Calculated properties

Compound; Case; Theory; Remark; Thermochemical onset at 0 K [eV]
the gas-phase dissociative electron attachment e⁻ + NiHI → NiH⁻ + I; -; PBE0-D3(BJ)//ωB97X-D3(BJ); "not checked against measurements; a ground state's spin is unsure"; 1.87
gas-phase dissociative ionization e⁻ + P(NMe2) → P⁺ + NMe2 + 2 e⁻; -; r2SCAN-D4//ωB97X-D3(BJ); not checked against measurements; 13.28
dissociative ionization of gaseous RuBr2(CO)3 to RuBr2(CO)2⁺ + CO + 2e⁻ by electron impact; -; B2GP-PLYP-D3(BJ)//ωB97X-D3(BJ); "not checked against measurements; a ground state's spin is unsure"; 10.40
gas-phase dissociative electron attachment e⁻ + Ir(EtCp)(CO)2 → Ir(CO)2 + EtCp⁻; -; ωB97M-V//ωB97X-D3(BJ); not checked against measurements; 2.38
gas-phase dissociative electron attachment e⁻ + YMe2(OH) → YMe(OH)⁻ + CH3; -; r2SCAN-D4//ωB97X-D3(BJ); not checked against measurements; 1.86
gas-phase electron-impact dissociative ionization e + HfBr3 → HfBr2⁺ + Br + 2e; -; r2SCAN-D4//ωB97X-D3(BJ); not checked against measurements; 11.98
gas-phase ion-pair formation e⁻ + MoCl3(NMe2) → MoCl3⁻ + NMe2⁺ + e⁻; -; r2SCAN-D4//ωB97X-D3(BJ); "not checked against measurements; a ground state's spin is unsure; the ion is taken intact, though it has a lower isomer"; 9.16
the gas-phase dissociative ionization e⁻ + YCl3(PH3) → YCl2(PH3)⁺ + Cl + 2 e⁻; -; PBE0-D3(BJ)//ωB97X-D3(BJ); not checked against measurements; 11.20
gas-phase dissociative electron attachment e⁻ + BH(OEt) → BH⁻ + OEt; -; ωB97M-V//ωB97X-D3(BJ); "not checked against measurements; a structure keeps a stray imaginary mode"; 4.85
gas-phase dissociative ionization e⁻ + SiMe2(nBu) → SiMe(nBu)⁺ + CH3 + 2 e⁻; -; ωB97M-V//ωB97X-D3(BJ); not checked against measurements; 9.77
gas-phase electron-impact dissociative ionization e + BOF → BF⁺ + O + 2e; -; r2SCAN-D4//ωB97X-D3(BJ); not checked against measurements; 18.30
the gas-phase dissociative electron attachment e⁻ + Cu(OH)(dmap) → Cu(dmap)⁻ + OH; dmap: 1-dimethylamino-2-propoxo; B2GP-PLYP-D3(BJ)//ωB97X-D3(BJ); not checked against measurements; 2.39
gas-phase dissociative ionization e⁻ + SnMe3(iPr) → SnMe3⁺ + iPr + 2 e⁻; -; r2SCAN-D4//ωB97X-D3(BJ); not checked against measurements; 8.71
ion-pair production in the gas phase (e + ZnFI → ZnF⁺ + I⁻ + e); -; PBE0-D3(BJ)//ωB97X-D3(BJ); not checked against measurements; 9.76
gas-phase dissociative ionization e⁻ + YCl2(OEt) → YCl(OEt) + Cl⁺ + 2 e⁻; -; CCSD(T)//ωB97X-D3(BJ); not checked against measurements; 18.20
the gas-phase ion-pair formation e⁻ + GaBr3(C2H4) → GaBr3⁻ + C2H4⁺ + e⁻; -; B2GP-PLYP-D3(BJ)//ωB97X-D3(BJ); not checked against measurements; 8.72
the gas-phase dissociative electron attachment e⁻ + SiMeI → SiMe + I⁻; -; B2GP-PLYP-D3(BJ)//ωB97X-D3(BJ); not checked against measurements; 0.15
the gas-phase dissociative electron attachment e⁻ + HfCl(NMe2) → Hf(NMe2) + Cl⁻; -; r2SCAN-D4//ωB97X-D3(BJ); "not checked against measurements; the spin-orbit correction may lower a closed shell slightly too much"; 1.77
the gas-phase ion-pair formation e⁻ + GeHCl → GeH⁺ + Cl⁻ + e⁻; -; r2SCAN-D4//ωB97X-D3(BJ); not checked against measurements; 8.49
gas-phase dissociative ionization e⁻ + ReMe → Re + CH3⁺ + 2 e⁻; -; r2SCAN-D4//ωB97X-D3(BJ); not checked against measurements; 12.36
gas-phase dissociative electron attachment e⁻ + SnCpCl3 → SnCpCl2⁻ (rearranged) + Cl; -; B2GP-PLYP-D3(BJ)//ωB97X-D3(BJ); not checked against measurements; -0.21
reaction Mo(C2H4)(CO)2(g) + e⁻ → Mo(C2H4)(CO)(g) + CO⁺(g) + 2e⁻; -; CCSD(T)//ωB97X-D3(BJ); "not checked against measurements; some of this molecule's thresholds have a large triples correction; a ground state's spin is unsure"; 16.18
the gas-phase dissociative electron attachment e⁻ + GeMe3Et → GeMe2Et + CH3⁻; -; PBE0-D3(BJ)//ωB97X-D3(BJ); not checked against measurements; 3.41
the gas-phase dissociative electron attachment e⁻ + PtMe3(OH) → PtMe2(OH)⁻ + CH3; -; CCSD(T)//ωB97X-D3(BJ); not checked against measurements; -0.20
Pt⁺ + F + 2e⁻ channel of gas-phase PtF electron ionization; -; PBE0-D3(BJ)//ωB97X-D3(BJ); "not checked against measurements; includes a large, rough spin-orbit shift"; 12.42
the gas-phase dissociative ionization e⁻ + In(SH) → In + SH⁺ + 2 e⁻; -; PBE0-D3(BJ)//ωB97X-D3(BJ); not checked against measurements; 13.55
gas-phase dissociative ionization e⁻ + Pd(allyl)H → PdH + allyl⁺ + 2 e⁻; -; CCSD(T)//ωB97X-D3(BJ); not checked against measurements; 10.40
gas-phase dissociative electron attachment e⁻ + GaCl2(NMe2) → GaCl2⁻ + NMe2; -; CCSD(T)//ωB97X-D3(BJ); not checked against measurements; 0.24
gas-phase ion-pair formation e⁻ + ZnMe(SiMe3) → ZnMe⁻ + SiMe3⁺ + e⁻; -; ωB97M-V//ωB97X-D3(BJ); not checked against measurements; 8.21
F⁻ + C2H2 channel in DEA to gaseous CHF=CH; parent molecule: 2-fluorovinyl radical; r2SCAN-D4//ωB97X-D3(BJ); not checked against measurements; -0.98
the gas-phase dissociative electron attachment e⁻ + SiF(OH) → Si(OH)⁻ + F; -; CCSD(T)//ωB97X-D3(BJ); not checked against measurements; 6.12
dissociative ionization of gaseous ZrCl4(PH3) to ZrCl4⁺ + PH3 + 2e⁻ by electron impact; -; B2GP-PLYP-D3(BJ)//ωB97X-D3(BJ); not checked against measurements; 11.81